Calculated properties

transition state of the gas-phase reaction Hf(CH3O)3Cp + SiH(OSiH3)3 → HfH(CH3O)3 + Si(OSiH3)3(cyclo[CHCHCHCHCH]), singlet path; second reactant: a molecular model of a hydride; surface modeled: silica by ωB97X-D3(BJ) (remark: another of the model's groups binds in the highest saddle, which may lie too low) → breaking Hf–C bond length 2.50 Å, breaking-bond Hf-C MBO 0.65, breaking Si–H bond length 1.51 Å, breaking-bond Si-H MBO 0.72, incipient Hf–H bond distance 2.18 Å, Mayer bond index for the forming Hf-H bond 0.23
the aqueous cleavage of the Ge-O bond of Ge(OH)-OGeOH (a cluster model of GeO) by HF with H3O⁺, 3 further explicit waters, etchant at 1 mol/L, its parts already together, associative path by ωB97M-V/C-PCM//B3LYP-D4 (remark: this method missed its lab check) → ΔG of the first intermediate (adduct) vs. separated reactants at 25 °C -25.6 kJ mol⁻¹, Gibbs energy of the second transition state relative to the separated reactants (Ge-F forms, Ge-O breaks and H transfer, 25 °C) -1.5 kJ/mol, free energy of intermediate 2 (an adduct) with respect to the isolated reactants at 25 °C -37.3 kJ mol⁻¹, G_rel of the 3rd intermediate (adduct, T = 25 °C, zero at isolated reactants) -49.2 kJ mol⁻¹, Gibbs energy of the fourth transition state relative to the separated reactants (Ge-O forms and Ge-O breaks, 25 °C) -32.9 kJ/mol, G(product complex) − G(separated reactants) at 25 °C -43.8 kJ mol⁻¹
bare monoclinic-phase HfO2 (-111) substrate, surface Hf atom (bonded to 6 O, and to O of the adsorbate; 1.4 Å below the adsorbate-free surface's top heavy atom; one of 2 alike) beside reacted CF3COOH (split into C2F3O2 (on Hf) and H (on O)), coverage = 0.76/nm2 by r2SCAN ΔSCF on r2SCAN+rVV10 geometries (remark: its lab check passed, but had no case like this; its calibration, in a metal, may not carry over; other products may be lower; less sure for a transition metal in a compound) → Hf 4f7/2 core-level binding energy (CLBE, from the surface's pre-adsorption vacuum level, aligned to one measured peak) 21.60 eV
the reaction AlH2(Me-amd)* → AlH2* + Me-amd* on Al-terminated NiAl(100), Me-amd: N,N'-dimethylacetamidinate by rev-vdW-DF2 (remark: the barrier may be far too high, as the path may not begin at the reactant's lowest pose) → length of the breaking Al-N bond in the transition state 2.71 Å, imaginary frequency of the transition state (magnitude, rigid slab) 89 cm-1, net QTAIM charge on the adsorbate in the transition state -1.70 e, zero-point energy contribution to the forward activation barrier 0.00 eV
rutile SnO2 in P42/mnm, Co on Sn's site, net spin 3 μB at charge 0 and 4 μB at charge -1, in a metastable form at charge 0 by HSE06 + one-dimensional multiphonon theory (remark: a lower electronic state was found; other routes probably dominate; such values missed their lab check badly, and real capture can be far faster) → σ_n(T = 300 K) for direct multiphonon capture of an electron at a defect of charge 0 1.3e-22 cm², σ_n(T = 150 K) for direct multiphonon capture of an electron at a defect of charge 0 6.1e-23 cm², σ_n(T = 450 K) for direct multiphonon capture of an electron at a defect of charge 0 2.9e-22 cm², C_n (300 K, direct multiphonon capture, defect charge q = 0 before capture) 3.2e-15 cm³/s, local Arrhenius activation energy of the electron-capture cross-section σ_n at about 300 K, trap charge 0 before capture 0.05 eV
anatase TiO2, nitrogen replacing oxygen, total magnetic moment 1 μB for q = +4 and 2 μB for q = +3, metastable configuration at q = +4 by HSE06 (remark: it has rearranged away from the named sites; one charge is never the lowest (negative U); such values missed their lab check) → energy released on relaxing charge state +4 from the equilibrium geometry of charge state +3 to its own 2.35 eV
a 5-atom Ru cluster on β-Si3N4(10-10) with 4.5 NH2 and 4.5 NH per nm², unreacted with the surface by rev-vdW-DF2 (remark: the same calculation in r2SCAN+rVV10 missed its lab check; may include a change of the surface itself; an atom lies within the surface; rests on an intact structure that is metastable against reacting with the surface; the flat form isn't level) → relative energy of the upright or heaped isomer with respect to the flat-lying isomer -1.62 eV
otherwise H-passivated Ge(110) surface, reaction In(CH3)3(g) → In(CH3)2* + CH3* (dissociative adsorption) at two bonded surface atoms (bare Ge and bare Ge), 1.36 nm² supercell by r2SCAN+rVV10 → In–Ge distance for the bond formed in the reaction, in the product 2.67 Å, C–Ge distance for the bond formed in the reaction, in the product 1.97 Å